DFT results

* the reaction TiCl4(g) + 2 SiH3CH3(g) → TiSi2(s) + 2 CH4(g) + 4 HCl(g): optB88-vdW//rev-vdW-DF2 (remark: this method missed its lab check, putting depositions too far uphill) reaction energy from total electronic energies 2.89 eV, Gibbs free energy of reaction at 200 °C and 1 bar partial pressure of each gas 1.36 eV, Gibbs free energy of reaction at 300 °C and 1 bar partial pressure of each gas 1.03 eV, Gibbs free energy of reaction at 400 °C and 1 bar partial pressure of each gas 0.71 eV
* reaction Ir(cod)Cp(g) + 67/4 O2(g) → Ir(s) + 12 CO2(g) + CO(g) + 17/2 H2O(g), cod: 1,5-cyclooctadiene: RPBE//rev-vdW-DF2 (remark: this method missed its lab check, putting depositions too far uphill) reaction energy from total electronic energies -68.32 eV, Gibbs free energy of reaction at 200 °C and 1 bar partial pressure of each gas -70.54 eV, Gibbs free energy of reaction at 300 °C and 1 bar partial pressure of each gas -71.07 eV, Gibbs free energy of reaction at 400 °C and 1 bar partial pressure of each gas -71.62 eV
* reaction Zr(CH3O)(MeCp)2(CH3)(g) + 2 SiH3N(CH3)2(g) → ZrSi2(s) + MeCpH(g) + cyclo[C(CH2)CHCHCHCH](g) + 2 CH3NCH2(g) + 1/2 C2H4(g) + HCHO(g) + 5 H2(g), MeCpH: 1-methylcyclopentadiene: r2SCAN+rVV10//rev-vdW-DF2 (remark: this method missed its lab check, putting depositions too far uphill) reaction energy from total electronic energies 8.23 eV, Gibbs free energy of reaction at 200 °C and 1 bar partial pressure of each gas 2.65 eV, Gibbs free energy of reaction at 300 °C and 1 bar partial pressure of each gas 1.67 eV, Gibbs free energy of reaction at 400 °C and 1 bar partial pressure of each gas 0.69 eV
* reaction 2 HfSi(s) + SiH2Cl2(g) → 3/2 HfSi2(s) + 1/2 HfCl4(g) + H2(g): RPBE//rev-vdW-DF2 (remark: this method missed its lab check, putting depositions too far uphill) reaction energy from total electronic energies -0.59 eV, Gibbs free energy of reaction at 200 °C and 1 bar partial pressure of each gas -0.87 eV, Gibbs free energy of reaction at 300 °C and 1 bar partial pressure of each gas -0.92 eV, Gibbs free energy of reaction at 400 °C and 1 bar partial pressure of each gas -0.97 eV